Computed values

CuTa (#221)
functional: PET-OMat-S (machine-learned potential)
bulk modulus B$_{0}$: 185 GPa